First-principles data

PBEsol ΔSCF on HSE06 geometries run on Si₀.₅Ge₀.₅ grown pseudomorphically on Si(001), Si atom (bonded to 3 Si at 2.35 to 2.39 Å; 2.1 Å from the defect's centre; 0.7 Å into the Si0.5Ge0.5 from the interface) at a Si vacancy (charge -1; spin moment 1 μB; 2.1 Å into the Si0.5Ge0.5 from the interface) in a stack (remark: atoms' shifts narrowly missed their lab check; one small model of the interface; includes a move of the unpaired electrons, which photoemission may not show; the frozen core made Si's shifts 12% too large in test molecules) finished: final-state (screening) part of the Si 2p shift (relative to the mean line inside the Si0.5Ge0.5 without the defect) = -0.35 eV
PBEsol ΔSCF on HSE06 geometries run on Si₀.₇₅Ge₀.₂₅(001)/SiO₂ heterostructure with the Si₀.₇₅Ge₀.₂₅ epitaxially strained to Si, Si atom (bonded to 3 Si at 2.34 to 2.44 Å; 2.1 Å from the defect's centre; 4.9 Å into the Si0.75Ge0.25 from the interface) at a Ge vacancy (charge -2; 6.3 Å into the Si0.75Ge0.25 from the interface) in a stack (remark: atoms' shifts narrowly missed their lab check; one small model of the interface; the alloy is an ordered stand-in; the frozen core made Si's shifts 12% too large in test molecules) finished: final-state (screening) part of the Si 2p shift (relative to the mean line inside the Si0.75Ge0.25 without the defect) = -0.22 eV